Calculated properties

formula, case, theory, remark, Ni Bader charge (ground state) [e], "Q_Bader of Ni (final state, incl. core-hole charge) [e]"
"bare (010) surface of NiSi (space group Pnma, b < a and b < c)", "surface Ni atom (bonded to 6 Si, and to N of the adsorbate; 1.7 Å below the adsorbate-free surface's top heavy atom) beside adsorbed atomic N, 0.89 nm⁻² coverage", r2SCAN on r2SCAN+rVV10 geometries, "the thin slab distorts; the surface is metastable, as it has a lower form", -0.48, -0.07
clean NiAl(110) slab, "surface Ni atom (bonded to 6 Al and 4 Ni, and to Si of the adsorbate; 0.1 Å below the adsorbate-free surface's top heavy atom) beside intact adsorbed SiH3, 1.08 nm⁻² coverage", r2SCAN on r2SCAN+rVV10 geometries, -, -1.74, -0.92